{"formula": "silicon", "case": "In substitutional complexed with a Ni interstitial defect, charge 0, spin 1/2, about Cs symmetry, nucleus: Si with 4 Si at 2.34 to 2.36 Å, 4.51 Å from the atom with the most spin, mean of 2 alike", "xc": "r2SCAN on HSE06 geometries", "integrated spin magnetization in the atom's Voronoi volume [electrons]": 0.020}
{"formula": "rutile titanium dioxide", "case": "Mn dopant on a Ti site, charge +1, spin 2, about C1 symmetry, nucleus: Ti with 6 O at 1.81 to 2.19 Å, 3.82 Å from the atom with the most spin, mean of 2 alike", "xc": "r2SCAN on HSE06 geometries", "remark": "a lower, rearranged state exists", "integrated spin magnetization in the atom's Voronoi volume [electrons]": -0.015}
{"formula": "gallium phosphide", "case": "Ru dopant on a Ga site, charge -1, spin 1, about C3v symmetry, nucleus: P with 1 Ru at 2.27 Å and 3 Ga at 2.36 to 2.37 Å, 2.27 Å from the atom with the most spin", "xc": "DD-PBE0 on HSE06 geometries", "remark": "the ground state is unsure", "integrated spin magnetization in the atom's Voronoi volume [electrons]": 0.031}
{"formula": "A-lanthanum oxide", "case": "Zr dopant on a La site complexed with an O interstitial, charge 0, spin 1/2, about Cs symmetry, nucleus: La with 7 O at 2.37 to 2.71 Å, 2.55 Å from the atom with the most spin, mean of 2 alike", "xc": "HSE", "remark": "this charge is never the stable one", "integrated spin magnetization in the atom's Voronoi volume [electrons]": -0.002, "integrated d spin density inside the atomic PAW sphere [electrons]": -0.001}
{"formula": "beta-gallium oxide", "case": "Mo dopant on a Ga site, charge +1, spin 1, on the Ga site with 6 O at a mean 2.00 Å, about C1 symmetry, nucleus: Ga with 4 O at 1.82 to 1.87 Å, 3.4 Å from the atom with the most spin", "xc": "PBEsol on HSE06 geometries", "integrated spin magnetization in the atom's Voronoi volume [electrons]": 0.008}
{"formula": "HfO2", "sg": "Pca21", "case": "C on O's site next to Si on Hf's site, charge +1, spin 1/2, on the O site with 4 Hf at a mean 2.18 Å, about C1 symmetry, nucleus: Hf with 7 O at 2.03 to 2.27 Å, 3.47 Å from the atom with the most spin", "xc": "DD-PBE0 on HSE06 geometries", "remark": "the electron may be partly the host's own", "integrated spin magnetization in the atom's Voronoi volume [electrons]": 0.010}
{"formula": "cubic Y2O3", "sg": "Ia-3", "case": "Ca on Y's site next to Si on Y's site, charge -1, spin 1/2, on the Y site with 6 O at a mean 2.28 Å and the Y site with 6 O at a mean 2.28 Å, about C1 symmetry, nucleus: Y with 6 O at 2.20 to 2.66 Å, with the most spin", "xc": "PBEsol on HSE06 geometries", "remark": "this charge is never the stable one", "integrated spin magnetization in the atom's Voronoi volume [electrons]": 0.210}
{"formula": "zinc-blende silicon carbide", "case": "Mo dopant on a Si site, 3C polytype, charge 0, spin 1, about Td symmetry, nucleus: Si with 4 C at 1.87 to 1.89 Å, 3.12 Å from the atom with the most spin, mean of 12 alike", "xc": "PBEsol on HSE06 geometries", "integrated spin magnetization in the atom's Voronoi volume [electrons]": 0.021}
{"formula": "monoclinic ZrO2", "sg": "P21/c", "case": "La on Zr's site next to La on Zr's site, charge -1, spin 1/2, about C1 symmetry, nucleus: La with 7 O at 2.25 to 2.44 Å, part of the defect, 4.38 Å from the atom with the most spin", "xc": "PBEsol on HSE06 geometries", "remark": "this charge is never the stable one", "integrated spin magnetization in the atom's Voronoi volume [electrons]": 0.004}
{"formula": "α-quartz silica", "sg": "#154", "case": "S dopant on an O site complexed with a S dopant on an O site, charge +1, spin 1/2, about C2 symmetry, nucleus: Si with 3 O at 1.59 to 1.60 Å and 1 S at 2.13 Å, 2.13 Å from the atom with the most spin, mean of 2 alike", "xc": "PBEsol on HSE06 geometries", "integrated spin magnetization in the atom's Voronoi volume [electrons]": 0.003}
{"formula": "beta-silicon nitride", "sg": "#176", "case": "C dopant on a N site complexed with antisite Si on the N sublattice, charge -1, spin 1/2, on the N site with 3 Si at a mean 1.73 Å and the N site with 3 Si at a mean 1.73 Å, about C1 symmetry, nucleus: Si with 3 N at 1.73 to 1.76 Å and 1 Si at 2.11 Å, with the most spin", "xc": "PBEsol on HSE06 geometries", "remark": "this charge is never the stable one", "integrated spin magnetization in the atom's Voronoi volume [electrons]": 0.176}
{"formula": "aluminum nitride", "case": "B dopant on an Al site complexed with a Hf dopant on an Al site, charge 0, spin 1/2, about C1 symmetry, nucleus: Al with 4 N at 1.88 to 1.95 Å, 2.87 Å from the atom with the most spin", "xc": "DD-PBE0 on HSE06 geometries", "integrated spin magnetization in the atom's Voronoi volume [electrons]": 0.097}